At the DD-PBE0 on HSE06 geometries level, zirconium-site rhodium in baddeleyite (zirconium dioxide) (charge -2, spin 1/2, about C1 symmetry, nucleus: Zr with 7 O at 1.98 to 2.27 Å, 3.26 Å from the atom with the most spin) (remark: this charge is never the stable one) shows a site spin magnetisation (Voronoi-cell integration) of 0.002 electrons.
At the hybrid DFT (HSE06) level, gallium on a lattice site complexed with gold on a lattice site in silicon (charge 0, spin 1, about C3v symmetry, nucleus: Si with 4 Si at 2.34 to 2.36 Å, 3.91 Å from the atom with the most spin, mean of 6 alike) (remark: the ground state is unsure) shows a site spin magnetisation (Voronoi-cell integration) of 0.036 electrons, a l = 0 projected spin population in the atom's PAW sphere of 0.001 electrons, a net p-electron spin within the atom's projector augmented-wave sphere of 0.010 electrons and an atomic d spin population ρ_d (PAW sphere) of 0.004 electrons.
At the r2SCAN on HSE06 geometries level, an oxygen vacancy complexed with hafnium-site yttrium in polar orthorhombic hafnia (Pca2₁) (charge +2, spin 1/2, on the O site with 3 Hf at a mean 2.10 Å, about C1 symmetry, nucleus: Hf with 7 O at 2.05 to 2.21 Å, 2.13 Å from the atom with the most spin) (remark: the electron may be partly the host's own) shows a site spin magnetisation (Voronoi-cell integration) of -0.017 electrons.
At the PBEsol on HSE06 geometries level, silicon-site titanium complexed with silicon-site magnesium in 4H-silicon carbide (4H polytype, charge -1, spin 1/2, on the quasi-cubic site of Si and the quasi-cubic site of Si, about C1 symmetry, nucleus: Ti with 4 C at 1.92 to 2.03 Å, part of the defect, 4.97 Å from the atom with the most spin) shows a site spin magnetisation (Voronoi-cell integration) of 0.043 electrons.
At the r2SCAN on HSE06 geometries level, an interstitial hydrogen atom complexed with hafnium-site strontium in ordered Hf₀.₅Zr₀.₅O₂ (Pc) (polar orthorhombic phase, Hf and Zr in alternate (001) planes, charge 0, spin 1/2, about C1 symmetry, nucleus: Hf with 7 O at 2.03 to 2.25 Å, 2.09 Å from the atom with the most spin) (remark: this charge is never the stable one) shows a site spin magnetisation (Voronoi-cell integration) of -0.012 electrons.
According to PBEsol on HSE06 geometries, an interstitial hydrogen atom complexed with oxygen-site fluorine in hafnon (hafnium orthosilicate) (charge +1, spin 1/2, about C1 symmetry, nucleus: F with 1 Si at 1.70 Å and 2 Hf at 2.28 to 2.60 Å, part of the defect, 2.01 Å from the atom with the most spin) (remark: this charge is never the stable one) has a site spin magnetisation (Voronoi-cell integration) of 0.063 electrons.
At the hybrid DFT (HSE06) level, the nitrogen self-interstitial complexed with aluminum-site scandium in aluminum nitride (charge 0, spin 1/2, about Cs symmetry, nucleus: Sc with 6 N at 2.03 to 2.78 Å, part of the defect, 2.08 Å from the atom with the most spin) shows a site spin magnetisation (Voronoi-cell integration) of -0.011 electrons, a l = 0 projected spin population in the atom's PAW sphere of -0.001 electrons, a net p-electron spin within the atom's projector augmented-wave sphere of -0.002 electrons and an atomic d spin population ρ_d (PAW sphere) of -0.012 electrons.